Computed values

Crystal, Space group, Case, Theory, Result
Bi2S3, "R-3m, rhombohedral", under biaxial strain of -1.5% in the (0001) plane, r2SCAN+D3(BJ), strain normal to the (0001) plane 1.561 %
dolomite-type BaB2TiO6, -, "+3% uniaxial deformation along [0001], cell otherwise fixed", GGA-PBEsol, "energy relative to the unstrained cell 2.235 meV/atom; uniaxial stress, positive in tension 2.450 GPa"